rhombohedral Hf3Sn3N8 (R-3m) by PET-OMat-S (machine-learned potential) => formation energy -0.68 eV/atom
TiSiC2 (P63mc) by PET-OMAD-S (machine-learned potential) => bulk modulus 181 GPa
monoclinic MnSb2S4 (C2/m), -0.75% (001) biaxial strain by HSEsol => largest spin moment on one atom 4.455 μB
monoclinic CoCrTe4 (P2_1/c) by PET-OMat-S (machine-learned potential) => bulk modulus 80 GPa
Cs2PbGeO4 (C2) by PBEsol => formation energy -1.53 eV/atom
monoclinic LiCoF4 (P2_1/c), uniaxial strain ∥ [100]: +2% by RPBE (remark: not the ground state) => net magnetic moment 0.67 μB/atom
Mg2CdCaS4 (Cm) by PET-MAD-S 1.6 (machine-learned potential) => formation energy -1.56 eV/atom
rhombohedral H2GeMoO6 (R-3) by PBE => density 5.378 g/cm³, mean distance to the nearest neighbour 1.549 Å, lattice constant a 4.564 Å, lattice constant c 13.69 Å, mean distance from the Ge site to its 6 nearest neighbours 1.931 Å
tetragonal Zn4ZrBi2As2 (P4/mmm) by PBE => density of states within about 0.2 eV of the Fermi level 0.395 states/eV per atom
tetragonal NbNi3 (I4/mmm), in the VNi3 lattice by PBE => resistivity times mean free path, ρλ (mean over directions) 12.64 10⁻¹⁶ Ω m², resistivity times mean free path, ρλ (in the basal plane) 10.96 10⁻¹⁶ Ω m², resistivity times mean free path, ρλ (along c) 18.18 10⁻¹⁶ Ω m²
tetragonal KLiTe (P4/nmm), -1% (001) biaxial strain by PBE => strain normal to the (001) plane 0.917 %
trigonal PbZnTe2 (P3m1) by rVV10 => mean electron effective mass 0.29 m_e